[DFT (r2SCAN)] Al8SbAs7 in No. 216, Ba_Al, ordered alloy, 16e site, 4 As neighbours at a mean 2.48 Å: r_min(Ba–As), charge state q = 0 = 2.96 Å, displacement of Ba from the lattice site in charge state 0 = 0.85 Å, r_min(Ba–As), charge state q = -1 = 2.99 Å, displacement of Ba from the lattice site in charge state -1 = 0.48 Å